At the LAK on r2SCAN geometries level, an In atom (neighbours O at 2.06, 2.08, 2.19 and 2.27 Å; H at 1.85 Å; nearest metal In at 3.13 Å; 1.85 Å from the defect) at an O vacancy holding two H (charge +2; as one H on metal and a hydroxyl; the missing O was bonded to 2 In and 1 Zn; nearest metals In at 2.0 Å, In at 2.3 Å, Zn at 2.7 Å, Ga at 3.4 Å and Ga at 3.6 Å) in amorphous InGaZnO4 (a-InGaZnO4) (remark: such values missed their lab check, which had only other elements; a learned potential made the glass; the structure isn't a minimum in HSE06) shows a ¹¹⁵In quadrupolar coupling constant C_Q of -163 MHz and a ηQ of 0.47.